First-principles data

monoclinic ZrO₂ [P2₁/c, No. 14], substitutional Sr on the Zr site, charge -1, spin 1/2, about C1 symmetry, nucleus: Zr with 7 O at 2.03 to 2.32 Å, 3.92 Å from the atom with the most spin | r2SCAN on HSE06 geometries (remark: this charge is never the stable one; the sign means little, as η is near 1) | CQ(⁹¹Zr): -21.5 MHz
HfZrO4 [Pc], Al on Hf's site next to Al on Hf's site, polar orthorhombic phase, Hf and Zr in alternate (001) planes, charge -1, spin 1/2, about C1 symmetry, nucleus: Zr with 7 O at 2.05 to 2.35 Å, 3.52 Å from the atom with the most spin | HSE06 hybrid DFT (remark: this charge is never the stable one) | CQ(⁹¹Zr): -27.3 MHz | quadrupolar asymmetry parameter ηQ: 0.75 | atomic spin population (Voronoi partitioning): -0.001 electrons | local s-channel spin population (PAW-sphere projection): -0.001 electrons | integrated d spin density inside the atomic PAW sphere: -0.001 electrons